formula & system & method & shortest Re–O bond length, q = +4 [Å] & off-center distance of the Re dopant, charge state +4 [Å] & shortest Re–O bond length, q = +3 [Å] & off-center distance of the Re dopant, charge state +3 [Å] & shortest Re–O bond length, q = +2 [Å] & off-center distance of the Re dopant, charge state +2 [Å] \\
\hline
c-indium sesquioxide & Re on the In site (Re_In), Wyckoff position 24d, coordinated by 6 O at an average distance of 2.19 Å & r²SCAN & 1.83 & 0.04 & 1.84 & 0.05 & 1.94 & 0.02 \\